Q: What does HSE06+D3(BJ) give for TiSnS3Se (Pm) (at 8 GPa)?
A: The computed E_gap is 0.0 eV.

Task: estimate the HSE06 result for BaCd2Ge2 (Fmmm).
Answer: computed E_gap 0.0 eV

Q: What does DD-RSH-CAM give for ordered Cs0.75Rb0.25O (C2)?
A: The computed E_gap is 5.4 eV.

Q: What does rMS-RPBEl give for beta-SrCN2 (R-3m)?
A: The computed E_gap is 3.7 eV.

Q: What does HSE06 give for Sr2RuZnO6 (I4/m) (remark: doubtful)?
A: The computed E_gap is 0.7 eV.

Q: What does r2SCAN give for CsPdBr3 (C2/m)?
A: The computed E_gap is 1.5 eV.

Task: estimate the r2SCAN result for TaAu3 (P63/mmc) (on the lattice of TaRh3).
Answer: computed E_gap 0.0 eV

Q: What does HSE06 give for 2H-SiC (+2.4% biaxial strain in the (11-20) plane)?
A: The computed E_gap is 3.1 eV.
Experiment gives unstrained SiC (2H, P63mc) a band gap of 3.3 eV (indirect).

Q: What does MS-PBEl give for ordered Ge0.875Si0.125 (Cm) (+6.75% shear strain between [100] and [010]) (remark: doubtful: the gap is so narrow that the bands may be crossed or inverted)?
A: The computed E_gap is 0.1 eV.

Q: What does PBEsol0 give for ZnSe?
A: The computed E_gap is 2.9 eV.
In experiments on it, the band gap is 2.58 eV (298 K).

Q: What does DD-r²SCANH give for HgIn2Se2Te2 (C2)?
A: The computed E_gap is 1.4 eV.

Task: estimate the WC result for BaNiGe (P4/nmm).
Answer: computed E_gap 0.0 eV